First-principles data

B3LYP-D4/C-PCM predicts that the first transition state in the aqueous cleavage of the Si-N bond of Si(NHSiH3)(NH2)2-NH2 (a cluster model of silicon nitride) by F⁻ (3 further explicit waters, etchant at 1 mol/L, associative path; at this point: Si-F forms) has a Si–N distance to the leaving group of 1.771 Å, an abs(ν_imag) of 141 cm-1, an incipient Si–F bond length of 2.390 Å and a ∠(forming bond, bond to LG) of 176 °.